{"formula": "amorphous InGaZnO4 quenched at 270 K/ps", "case": "O atom (bonded to 2 Ga and 1 Zn at 1.87 to 2.00 Å), quenched sample no. 3, free of defects", "xc": "r2SCAN with semicore states", "remark": "such values missed their lab check; a learned potential made the glass", "nuclear quadrupole coupling constant C_Q of ¹⁷O [MHz]": 5.59}